1. TiTaAl4 [Amm2], (010) surface, 5.8 Å film: DFT (PBEsol) vacuum work function 4.4 eV
2. indium monoantimonide, (110) surface slab, about 9 Å thick, with N for the outermost Sb: DFT-LDA vacuum work function 4.8 eV